Task: estimate the RPBE result for the Au-In-Sn compound AuIn2Sn2 (space group Aea2, orthorhombic) (remark: doubtful).
Answer: D(E) averaged from about 0.2 eV below to about 0.2 eV above EF 0.424 states/eV per atom

Q: What does GGA-PBEsol give for Ge3Si2C (space group Cm) (+1.5% shear strain between [001] and [010]) (remark: doubtful: the cell's symmetry or starting geometry may have kept it from a lower structure)?
A: The D(E) averaged from about 0.4 eV below to about 0.4 eV above EF is 0.110 states/eV per atom and the total energy per atom referenced to zero strain is 0.574 meV atom⁻¹.